Computed values

Within r²SCAN+rVV10, intermetallic CaIrSn in P4/nmm, No. 129 is found to have a spin polarization of the current (negative for minority spin) of 0.00 %, an RMS Fermi velocity vF,rms of 4.67 10⁵ m/s, a smallest principal plasma frequency of 2.90 eV, an electron mean free path–resistivity product λρ_0 of 20.4 10⁻¹⁶ Ω m², a best-axis ρλ product of 17.9 10⁻¹⁶ Ω m² and a product of bulk resistivity and mean free path along the least favourable axis of 27.9 10⁻¹⁶ Ω m². Within r²SCAN+rVV10, the (10-11) surface of BaAgP in P63/mmc is found to have a surface energy of 0.88 J m⁻². gamma-In2Se3 was studied in an independent-particle absorption spectrum (r²SCAN, shifted to HSE06's gap), where its calculated absorption onset relative to the band gap equals 0.15 eV, its Δn(589 nm) equals 0.195 and its n at 589 nm equals 2.97. Within r²SCAN, alpha-Sn2Co3 is found to have a ρ of 9.00 g/cc, an energy above the convex hull of competing phases of 96 meV atom⁻¹, a cohesive energy (E_coh) of 4.04 eV per atom and an electronic density of states at the Fermi level N(EF) of 0.63 per eV per atom. Bi3TeS2 in P-3m1, No. 164 was studied in r²SCAN+rVV10, where its shear modulus G equals 18 GPa and its Young's modulus equals 46 GPa. intermetallic BaPtIn2 in Cmcm, No. 63 was studied in r²SCAN, where its shear modulus G equals 25 GPa and its Young's modulus equals 64 GPa. Within r²SCAN+U, Fe2S3O12 in P21/c, No. 14 is found to have an enthalpy of formation of -1.60 eV per atom. When it is measured, the formation enthalpy is -2585.2 kJ/mol (monoclinic, 298.15 K, acid solution calorimetry). PbGe3 in P-4m2 was studied in r²SCAN, where its shear modulus G equals 33 GPa and its Young's modulus equals 81 GPa. Within r²SCAN+rVV10, Sc3AsTe3 in P21/m, No. 11 is found to have a net magnetization of 0.00 μB/atom. Within r²SCAN, scandium indium telluride (Sc2InTe) in R-3m, No. 166 is found to have a bulk modulus K of 64 GPa. CaUO4 in R-3m was studied in HSE06, where its volume equals 12.6 Å³ per atom. Within r²SCAN, intermetallic V3Sn in Pm-3n, No. 223 is found to have a net magnetization of 0.00 μB/atom. Within r²SCAN, holmium gallium silicide (Ho2Ga3Si) in Pmm2, No. 25 is found to have a bulk modulus K of 92 GPa. Within r²SCAN, ordered In0.75Ga1.25O3 in Ia-3d, No. 230 is found to have an enthalpy of formation of -1.96 eV per atom. a (10-10)-oriented Tl6TeS2 surface in P31m, No. 157 was studied in r²SCAN+rVV10, where its surface energy equals 0.43 J m⁻². tin telluride (SnTe5) in P2/m, No. 10 was studied in HSE06, where its net magnetization equals 0.00 μB/atom. magnesium beryllium telluride (MgBeTe2) in Pna21, No. 33 was studied in r²SCAN, where its enthalpy of formation equals -0.72 eV per atom. tetragonal spinel Cr2FeO4 was studied in r²SCAN+U, where its MFP above which phonons contribute half of κL at room temperature from the Boltzmann transport equation with r²SCAN+U equals 106.7 nm, its four-phonon contribution to the total scattering rate of heat-carrying phonons at room temperature (BTE, r2SCAN+U) equals 8.2 % and its relative increase in r²SCAN+U κph at room temperature with isotope scattering switched off equals 0.67 %. Within Boltzmann equation in r²SCAN, Ba3BO3As in P63/mmc, No. 194 is found to have a wave-like tunneling fraction of the lattice thermal conductivity at room temperature calculated with r2SCAN of 8.00 % and a mean fractional phonon linewidth ⟨Γ/ω⟩ at room temperature from r²SCAN of 3.5 %. NdPdI in P-3m1 was studied in HSE06 (remark: 4f levels left out), where its calculated energy band gap equals 0.83 eV. Within r²SCAN+rVV10, Fe7Co in Im-3m is found to have a width of the photon-energy interval showing hyperbolic behaviour of 0.00 eV, a C* of 1, a lightness index L* of 77, a CIELAB a* of 1, a b* component in CIE L*a*b* color space of 0.0 and a minimum plasma energy over polarizations of 6.21 eV. zirconium cobalt silicide (ZrCoSi) in Pnma, No. 62 was studied in r²SCAN (remark: the magnetic order is undecided), where its net magnetization equals 0.27 μB/atom. palladium telluride (PdTe) in P42/mmc, No. 131 was studied in r²SCAN (remark: without scattering by electrons; metallic, and in good metals electrons carry most of the heat; the lattice part leaves out scattering by electrons, so may be too high), where its r2SCAN phonon thermal conductivity in the a direction at room temperature from Boltzmann transport theory equals 9.67 W/mK, its b-axis lattice thermal conductivity at room temperature from the Boltzmann transport equation with r2SCAN equals 9.67 W/mK, its lattice contribution to the c-axis thermal conductivity at room temperature from Boltzmann transport theory at the r2SCAN level equals 4.79 W/mK, its Tr(κL)/3 of the isotopically pure material at room temperature (BTE, r2SCAN functional) equals 8.17 W/mK and its lattice contribution to the thermal conductivity at room temperature, maximized over direction (Boltzmann equation, r2SCAN functional) equals 9.67 W/mK. Within HSE06, cesium gallium oxide (CsGaO2) in Fd-3m, No. 227 is found to have a calculated smallest direct gap of 4.79 eV, a calculated band gap with SOC of 4.79 eV, a ρ of 5.21 g/cc and an energy above the convex hull of competing phases of 51 meV atom⁻¹. ZrOS in P213, No. 198 was studied in r²SCANh, where its calculated energy band gap equals 3.51 eV. a (210)-oriented intermetallic Li2PdIn surface in F-43m, No. 216 was studied in r²SCAN+rVV10, where its surface energy equals 1.10 J m⁻². Within r²SCAN, magnesium zinc oxide (Mg2ZnO3) in P-3m1, No. 164 is found to have a r2SCAN phonon thermal conductivity in the a direction at room temperature from Boltzmann transport theory of 14.30 W/mK, a b-axis lattice thermal conductivity at room temperature from the Boltzmann transport equation with r2SCAN of 14.30 W/mK, a lattice contribution to the c-axis thermal conductivity at room temperature from Boltzmann transport theory at the r2SCAN level of 9.01 W/mK, a Λ50 at room temperature (phonon BTE, r2SCAN) of 13.0 nm, a Tr(κL)/3 of the isotopically pure material at room temperature (BTE, r2SCAN functional) of 13.00 W/mK and a 4-phonon to total scattering rate ratio for heat-carrying modes (phonon BTE, r2SCAN, 300 K) of 9.2 %. The (211) surface of Pt in Fm-3m was studied in r²SCAN, where its surface energy equals 1.87 J m⁻². As measured, Pt (Fm-3m) has a mean surface energy of 2.28 J/m² (solid at melting point). Within strained cells' levels (r²SCAN, without spin-orbit coupling), BiScTe3 in P2/m (temperature: 600, bands: hse06, carriers: electrons, doping: 19) is found to have an electron deformation potential of 1.0 eV. Within r²SCAN, Y3Se3S in I4132, No. 214 is found to have an enthalpy of formation of -2.20 eV per atom. Tb2SeS2 in Pnma, No. 62 was studied in r²SCAN, where its bulk modulus K equals 84 GPa. Within r²SCAN, barium chromium fluoride (BaCrF7) in P21/c, No. 14 is found to have a volume of 15.7 Å³ per atom.